With r²SCAN, we obtain for lithium barium plutonium oxide (LiBa$_{4}$Pu$_{3}$O$_{12}$) (#12) a DOS effective mass m$_{d}$* of the conduction band of 9.0 m₀, a conduction-band effective DOS at 300 K of 6.7e+20 cm⁻³, a splitting between the lowest CB and the next like-spin CB of 0.00 eV, a separation between E$_{c}$↑ and E$_{c}$↓ of 0.05 eV, a hole eff. mass of 3.2 m₀ and a m$_{h}$* (DOS) of 2.2 m₀.
Calculations on sodium holmium bromide (Na$_{3}$HoBr$_{6}$) (#146) with r2SCAN+rVV10 yield a splitting of the top two valence bands of 0.00 eV.
With HSE, we obtain for Hg(PF$_{6}$)I (#1) a calculated VBM–CBM gap of 2.82 eV.
With r²SCAN, we obtain for Y2V2Ge2C (I4/mmm) an average Bader volume of Y of 16.3 Å³, an average Bader volume of V of 10.6 Å³, an average Bader volume of Ge of 28.5 Å³ and an average Bader volume of C of 12.4 Å³.
Calculations on ordered Rb$_{1.5}$Li$_{0.5}$PuO$_{3}$ (#12) with r²SCAN yield an E$_{form}$ of -2.52 eV/atom.
Calculations on americium titanium oxide (Am$_{2}$Ti$_{2}$O$_{7}$) (#36) with r²SCAN yield a magnetisation μ$_{0M}$ of 1.04 T.
With r2SCAN+rVV10 shifted to the HSE06 gap, we obtain for intermetallic Fr$_{4}$CdBi$_{2}$ (#166) a refractive index in the long-wavelength limit of 2.61, a high-frequency dielectric constant of 6.79, a n at 589 nm of 3.59, a long-wavelength refractive-index anisotropy of 0.442, a birefringence value (Δn) at λ = 589 nm of 1.706 and a direct absorption onset at α = 1 μm⁻¹ of 1.37 eV.
Calculations on Y3Sc4Se8 (C2/m) with r²SCAN yield a PDOS(E$_{F}$) of yttrium 4d orbitals per eV per atom of Y of 0.59, a PDOS(E$_{F}$) of scandium 3d orbitals per eV per atom of Sc of 1.10 and a PDOS(E$_{F}$) of selenium 4p orbitals per eV per atom of Se of 0.064.
With r²SCAN, we obtain for intermetallic ScHf$_{2}$Fe (#63) a principal component of the electric field gradient at the scandium site of 2.92 ×10²¹ V/m², a Sc-site field-gradient asymmetry parameter of 0.81, a Sc NQCC (absolute value) of 15.5 MHz, a position of the highest-frequency peak in the scandium NQR spectrum of 3.09 MHz, a principal component of the electric field gradient at the hafnium site of -3.42 ×10²¹ V/m² and a Hf-site field-gradient asymmetry parameter of 0.42.
Calculations on ordered Ga$_{0.125}$Al$_{0.875}$N (#8) with r2SCAN + SOC yield a bandgap (r2SCAN, SOC included) of 4.47 eV.
Calculations on MoCr (Pm-3m) with r²SCAN yield a G of 118 GPa, an elastic modulus (E) of 302 GPa, a Poisson's ratio of 0.28, a volumetric mass density of 8.99 g/cm³, a bulk modulus of 225 GPa and a universal anisotropy index A^U of 0.35.
With r²SCAN, we obtain for intermetallic MgZrAu$_{4}$ (#65) a Zr NQCC (absolute value) of 14.4 MHz and a position of the highest-frequency peak in the zirconium NQR spectrum of 4.02 MHz.